Computed values

Crystal & Theory & Remark & Result \\
\hline
a-Al2Hf2O7/GaN stack & r2SCAN with hybrid band edges & a learned potential made the glass & hole tunneling barrier 1.13 eV \\
Pt3Al gate on a-HfO2 & r2SCAN with HSE06 band edges & a learned potential made the glass; doubtful & p-type Schottky barrier height 3.11 eV \\
BaHf gate on a-HfSiO4 & r2SCAN with HSE06 band edges & a learned potential made the glass; doubtful & p-type Schottky barrier height 5.19 eV \\
a-Ta0.6Si0.4O2.3/GaN stack & r2SCAN with hybrid band edges & a learned potential made the glass & hole tunneling barrier 1.40 eV \\
SbTa gate on a-ZrO2 & r2SCAN with HSE06 band edges & a learned potential made the glass; doubtful & p-type Schottky barrier height 3.41 eV \\
a-Si0.6Al0.4N1.2/4H-SiC stack & r2SCAN with hybrid band edges & a learned potential made the glass & hole tunneling barrier 0.339 eV \\
Pt3Ni gate on a-HfSiO4 & r2SCAN with HSE06 band edges & a learned potential made the glass; doubtful & p-type Schottky barrier height 3.50 eV \\
Al gate on a-Al2O3 & r2SCAN with HSE06 band edges & a learned potential made the glass; doubtful & p-type Schottky barrier height 4.61 eV \\
Au gate on a-HfO2 & r2SCAN with HSE06 band edges & a learned potential made the glass; doubtful & p-type Schottky barrier height 2.95 eV \\
amorphous Ta2O5 on 4H-SiC & r2SCAN with hybrid band edges & a learned potential made the glass & hole tunneling barrier 2.08 eV \\
BaTl gate on a-HfO2 & r2SCAN with HSE06 band edges & a learned potential made the glass; doubtful & p-type Schottky barrier height 4.61 eV \\
a-Y2O3/GaN stack & r2SCAN with hybrid band edges & a learned potential made the glass & hole tunneling barrier 0.878 eV \\
a-AlYO3/GaN stack & r2SCAN with hybrid band edges & a learned potential made the glass & hole tunneling barrier 1.38 eV \\
Mg3Be gate on a-HfSiO4 & r2SCAN with HSE06 band edges & a learned potential made the glass; doubtful & p-type Schottky barrier height 5.06 eV \\
Ti8C5 (01-12)/PbS (100) contact & r2SCAN+rVV10 with HSE06 band edges & this method failed a lab check: a barrier's change between two metals on one substrate & p-type Schottky barrier height 0.859 eV \\
a-Si0.7La0.3O1.13N0.48/4H-SiC stack & r2SCAN with hybrid band edges & a learned potential made the glass & hole tunneling barrier 0.601 eV \\